Simulation summary

Task: estimate the r2SCAN meta-GGA result for SrZnGa (Imm2).
Answer: reflectivity at 450 nm 53 %, reflectivity at 550 nm 60 %, reflectivity at 633 nm 59 % and reflectivity at 650 nm 58 %

Task: estimate the r2SCAN meta-GGA result for Ca<sub>3</sub>Ir<sub>2</sub>Sn<sub>4</sub> (C2/m).
Answer: reflectivity at 450 nm 46 %, reflectivity at 550 nm 45 %, reflectivity at 633 nm 48 % and reflectivity at 650 nm 50 %

Q: What does r2SCAN meta-GGA give for Y<sub>2</sub>ScCBi (P4/mmm)?
A: The reflectivity at 450 nm is 33 %, the reflectivity at 550 nm is 33 %, the reflectivity at 633 nm is 38 % and the reflectivity at 650 nm is 41 %.

Q: What does r2SCAN meta-GGA give for La<sub>2</sub>NiAg<sub>2</sub> (C2/m)?
A: The reflectivity at 450 nm is 52 %, the reflectivity at 550 nm is 52 %, the reflectivity at 633 nm is 56 % and the reflectivity at 650 nm is 56 %.